DFT results

ordered NaMg0.5Zn0.5As in P-4m2, +1% biaxial strain in the (001) plane | HSE06@PBE | computed Eg (direct): 1.284 eV
Sc2InN3 in P4/mmm, +1.5% uniaxial strain along [001] | PBEsol | computed Eg (direct): 0.280 eV
BeSO4 in I-4 | HSE06+D3(BJ) | computed Eg (direct): 9.210 eV
zinc blende GaSb | B3PW91 | computed Eg (direct): 0.633 eV [experimental value: band gap 0.67 eV (direct)]